Simulation summary

gaseous Ti(vinyl)(NMe2)3, name: tris(dimethylamido)(vinyl)titanium / binary-encounter-Bethe (BEB) theory on Hartree-Fock orbitals with an ωB97M-V threshold (remark: not checked against measurements) / total electron-impact ionization cross section at 8 eV: 0.0206 Å² / total electron-impact ionization cross section at 10 eV: 0.628 Å² / total electron-impact ionization cross section at 12 eV: 2.00 Å² / total electron-impact ionization cross section at 15 eV: 4.66 Å² / total electron-impact ionization cross section at 20 eV: 11.1 Å² / total electron-impact ionization cross section at 30 eV: 21.1 Å²
gaseous Sn(MeCp)2, name: bis(methylcyclopentadienyl)tin / binary-encounter-Bethe (BEB) theory on G0W0 levels//ωB97X-D3(BJ) (remark: not checked against measurements) / total electron-impact ionization cross section at 8 eV: 0.125 Å² / total electron-impact ionization cross section at 10 eV: 1.81 Å² / total electron-impact ionization cross section at 12 eV: 3.96 Å² / total electron-impact ionization cross section at 15 eV: 8.17 Å² / total electron-impact ionization cross section at 20 eV: 16.0 Å² / total electron-impact ionization cross section at 30 eV: 26.8 Å²
gaseous SnF, name: tin monofluoride / binary-encounter-Bethe (BEB) theory on G0W0 levels//ωB97X-D3(BJ) (remark: not checked against measurements) / total electron-impact ionization cross section at 8 eV: 0.194 Å² / total electron-impact ionization cross section at 10 eV: 0.660 Å² / total electron-impact ionization cross section at 12 eV: 1.05 Å² / total electron-impact ionization cross section at 15 eV: 1.76 Å² / total electron-impact ionization cross section at 20 eV: 2.96 Å² / total electron-impact ionization cross section at 30 eV: 4.39 Å²
gaseous Ir(allyl)(CO)2, name: (allyl)dicarbonyliridium / binary-encounter-Bethe (BEB) theory on G0W0 levels//ωB97X-D3(BJ) (remark: not checked against measurements) / total electron-impact ionization cross section at 8 eV: 0.00221 Å² / total electron-impact ionization cross section at 10 eV: 0.674 Å² / total electron-impact ionization cross section at 12 eV: 1.98 Å² / total electron-impact ionization cross section at 15 eV: 4.07 Å² / total electron-impact ionization cross section at 20 eV: 8.33 Å² / total electron-impact ionization cross section at 30 eV: 14.7 Å²
gaseous GaMe(nBu), name: butyl(methyl)gallium / binary-encounter-Bethe (BEB) theory on G0W0 levels//ωB97X-D3(BJ) (remark: not checked against measurements) / total electron-impact ionization cross section at 8 eV: 0.219 Å² / total electron-impact ionization cross section at 10 eV: 0.673 Å² / total electron-impact ionization cross section at 12 eV: 1.29 Å² / total electron-impact ionization cross section at 15 eV: 3.34 Å² / total electron-impact ionization cross section at 20 eV: 7.61 Å² / total electron-impact ionization cross section at 30 eV: 13.6 Å²
gaseous Co(C2Me2)(CO)(NO), name: (2-butyne)(carbonyl)(nitrosyl)cobalt / binary-encounter-Bethe (BEB) theory on G0W0 levels//ωB97X-D3(BJ) (remark: not checked against measurements; spin-contaminated) / total electron-impact ionization cross section at 8 eV: 0.00720 Å² / total electron-impact ionization cross section at 10 eV: 0.498 Å² / total electron-impact ionization cross section at 12 eV: 1.36 Å² / total electron-impact ionization cross section at 15 eV: 2.68 Å² / total electron-impact ionization cross section at 20 eV: 6.47 Å² / total electron-impact ionization cross section at 30 eV: 12.5 Å²
gaseous RhCp(CO)(SMe2), name: carbonyl(cyclopentadienyl)(dimethyl sulfide)rhodium / binary-encounter-Bethe (BEB) theory on G0W0 levels//ωB97X-D3(BJ) (remark: not checked against measurements) / total electron-impact ionization cross section at 8 eV: 0.469 Å² / total electron-impact ionization cross section at 10 eV: 1.94 Å² / total electron-impact ionization cross section at 12 eV: 3.89 Å² / total electron-impact ionization cross section at 15 eV: 7.42 Å² / total electron-impact ionization cross section at 20 eV: 14.5 Å² / total electron-impact ionization cross section at 30 eV: 24.4 Å²
gaseous Mg(OH)(Me-amd), name: (N,N'-dimethylacetamidinato)(hydroxo)magnesium / binary-encounter-Bethe (BEB) theory on Hartree-Fock orbitals with an ωB97M-V threshold (remark: not checked against measurements) / total electron-impact ionization cross section at 8 eV: 0.0333 Å² / total electron-impact ionization cross section at 10 eV: 0.429 Å² / total electron-impact ionization cross section at 12 eV: 0.922 Å² / total electron-impact ionization cross section at 15 eV: 2.44 Å² / total electron-impact ionization cross section at 20 eV: 6.06 Å² / total electron-impact ionization cross section at 30 eV: 11.7 Å²
gaseous ScCp2, name: bis(cyclopentadienyl)scandium / binary-encounter-Bethe (BEB) theory on G0W0 levels//ωB97X-D3(BJ) (remark: not checked against measurements) / total electron-impact ionization cross section at 8 eV: 0.638 Å² / total electron-impact ionization cross section at 10 eV: 2.00 Å² / total electron-impact ionization cross section at 12 eV: 3.76 Å² / total electron-impact ionization cross section at 15 eV: 7.20 Å² / total electron-impact ionization cross section at 20 eV: 13.2 Å² / total electron-impact ionization cross section at 30 eV: 21.7 Å²